* NdVO4 (I41/amd): B3LYP highest phonon at Γ with LO-TO splitting 953 cm⁻¹
* Ag2WO4 (Pnn2): r2SCAN+D3 highest phonon at Γ with LO-TO splitting 897 cm⁻¹